Computed values

| compound | system | functional | remark | result |
|---|---|---|---|---|
| α-cristobalite SiO2(101) with 4.9 single silanols per nm² | band of the Si-O stretch of O bonded to Hf and Si (mixed with the Hf-O stretch of O bonded to Hf and Si; one mode per cell) at the reacting site before the step O-HfCl3* + MeOH → O-HfCl2(OMe)* + HCl (earlier: HfCl4 binds at O-H and loses Cl as HCl), 1.6 nm² cell | r²SCAN+rVV10 | such values missed their lab check in r2SCAN+rVV10 | harmonic frequency 1029 cm^-1; harmonic vibrational frequency upon H-to-D isotopic substitution 1031 cm^-1 |
| hydroxyl-terminated hexagonal La2O3(0001) with a surface OH density of 10.0 nm⁻² | C atom (bonded to H and 2 O, and to O of the surface) of intact adsorbed HCOOH, coverage 0.83 per nm² | HSE06 ΔSCF on r²SCAN+rVV10 geometries | its lab check passed, but had no case like this; one of several forms of this termination; the surface is metastable, as it has a lower form; at best metastable, as a reacted form is lower; a bond of the surface opens; a little less sure, as it converged slowly | C 1s core ionization energy (relative to the vacuum level of the surface with no adsorbate, calibrated using one experimental peak) 292.89 eV |